C [Fd3̄m, #227], Ni substitutional (Ni_{C}), charge +1, 1 unpaired electron, no free-carrier scattering, 1e20 defects/cm³ by HSE06 (partly with r²SCAN force constants) + T-matrix and Boltzmann transport (remark: the same calculation in r2SCAN missed its lab check on dopants that give free carriers; leaves out scattering by the defect's spin or reorientation; rough, as its spin state depends on the k-points; rough, as a distortion around the defect is nearly unstable) -> mean inverse phonon lifetime at 4 THz from defect-induced force-constant changes alone 1000 ns⁻¹, mean inverse phonon lifetime at 6 THz from defect-induced force-constant changes alone 120 ns⁻¹, mean inverse phonon lifetime at 8 THz from defect-induced force-constant changes alone 73 ns⁻¹, mean inverse phonon lifetime at 12 THz from defect-induced force-constant changes alone 82 ns⁻¹, mean inverse phonon lifetime at 16 THz from defect-induced force-constant changes alone 160 ns⁻¹, mean inverse phonon lifetime at 24 THz from defect-induced force-constant changes alone 110 ns⁻¹